Computed values

Cl on O's site in amorphous In-Ga-Zn oxide (In:Ga:Zn = 1:3:6), at an O site originally bonded to Ga at 1.82 Å, Zn at 1.87 Å, Zn at 1.94 Å by r2SCAN meta-GGA (remark: a learned potential made the glass; not checked against measurements; one site in one model; the ion has left its site, so it's more like an interstitial near a neutral vacancy) => transition level below conduction band (+1/-1) -0.27 eV
a-In-Ga-Zn-O (In:Ga:Zn = 3:1:1) containing an H_i defect, N = 168 atoms, sample 8 by HSE06 hybrid DFT (remark: a learned potential made the glass; not checked against measurements; the RPA puts such levels lower in energy) => transition level below conduction band (+1/-1, between each charge's most stable site, counting only the hydride at -1) -1.29 eV
N-doped amorphous In-Zn-O (one N_O, In:Zn = 2:1), first shell of the O site before the defect is introduced: Zn at 1.90 Å, In at 2.05 and 2.08 Å by HISS (remark: a learned potential made the glass; not checked against measurements, and a related check on crystals missed; a single hole may be bound too weakly; one site in one model) => transition level below conduction band (+1/0) 0.79 eV, transition level above valence band (+1/0) 2.04 eV
a-In-Ga-Zn-O (In:Ga:Zn = 2:1:1) containing an O_i defect, site of a peroxide dumbbell at defect charge 0, one O lying 2.09 Å from Ga and 2.29 Å from In, its partner 2.18 and 2.19 Å from two In atoms by HSE06 hybrid DFT (remark: a learned potential made the glass; not checked against measurements, and a related check on crystals missed; a single hole may be bound too weakly; one site in one model) => transition level below conduction band (0/-1) 0.51 eV, transition level below conduction band (-1/-2) 1.07 eV, transition level above valence band (0/-1) 1.83 eV, transition level above valence band (-1/-2) 1.27 eV
N-doped amorphous In-Zn-O (one N_O, In:Zn = 1:1), at an O site with original bond lengths of 1.92, 1.96 and 2.04 Å (Zn–O) and 2.21 Å (In–O) by DD-PBE0 (remark: a learned potential made the glass; not checked against measurements, and a related check on crystals missed; a single hole may be bound too weakly; one site in one model) => transition level below conduction band (0/-1) 0.69 eV, transition level above valence band (0/-1) 1.92 eV
a-In-Ga-Zn-O (In:Ga:Zn = 1:3:2) containing an H_i defect, averaged across samples by HSE06 (relaxed in HSE06) (remark: a learned potential made the glass; not checked against measurements; the RPA puts such levels lower in energy; some of its traps are shallow in r2SCAN, and may ionise in a larger cell) => transition level below conduction band (+1/-1, between each charge's most stable site) -0.30 eV
self-trapped holes (a peroxide at charge +2) in amorphous In-Ga oxide (In:Ga = 2:1), on atoms within a few Å of an O site at the top of the valence band, originally bonded to Ga at 1.81 Å, In at 2.08 Å, In at 2.14 Å by HISS (remark: a learned potential made the glass; not checked against measurements, and a related check on crystals missed; one site in one model) => transition level below conduction band (+2/0) 1.62 eV, transition level above valence band (+2/0) 1.68 eV
F_O defect in amorphous InGaZnO4 with a low mass density of 5.24 g cm⁻³, first shell of the O site before the defect is introduced: Ga at 1.87 Å, In at 2.11 and 2.15 Å by HSE06 (relaxed in HSE06) (remark: a learned potential made the glass; not checked against measurements; one site in one model) => transition level below conduction band (+1/-1) -0.58 eV
interstitial O2 molecule in 1:2:1 amorphous In-Ga-Zn oxide (ratio In:Ga:Zn), at a site beside a void where it rests at charge 0 as a triplet O2 molecule, with O bonded to In at 2.59 Å, and O bonded to In at 2.45 Å by HSE06 hybrid DFT (remark: a learned potential made the glass; not checked against measurements, and a related check on crystals missed; one site in one model; includes a lasting rearrangement of the glass) => transition level below conduction band (0/-1) 1.40 eV, transition level below conduction band (-1/-2) 0.49 eV
fluorine substituting for oxygen in amorphous In2O3, at an O position whose bonds to In were 2.13, 2.14, 2.31 and 2.34 Å long before the defect was created by DD-PBE0 (remark: a learned potential made the glass; not checked against measurements; one site in one model; the ion has left its site, so it's more like an interstitial near a neutral vacancy) => transition level below conduction band (+1/-1) -0.27 eV
a-In-Ga-Zn-O (In:Ga:Zn = 1:1:2) containing an O_i defect, where the defect of charge 0 is a peroxide species, first O coordinated to Ga at 1.93 Å and In at 2.19 Å, second to In at 2.07 Å and Zn at 2.20 Å by HSE06 (relaxed in HSE06) (remark: a learned potential made the glass; not checked against measurements, and a related check on crystals missed; one site in one model) => transition level below conduction band (0/-1) 0.72 eV, transition level below conduction band (-1/-2) 1.20 eV, transition level above valence band (0/-2) 1.59 eV, transition level above valence band (0/-1) 1.83 eV, transition level above valence band (-1/-2) 1.35 eV
single N-for-O substitution in an amorphous oxide with cation composition In:Ga:Zn = 3:2:1, first shell of the O site before the defect is introduced: Ga at 1.84 Å, In at 2.08 and 2.11 Å by HSE06 (relaxed in HSE06) (remark: a learned potential made the glass; not checked against measurements, and a related check on crystals missed; one site in one model) => transition level below conduction band (+1/0) 0.54 eV, transition level below conduction band (0/-1) 0.25 eV, transition level above valence band (+1/-1) 2.13 eV, transition level above valence band (+1/0) 1.98 eV, transition level above valence band (0/-1) 2.27 eV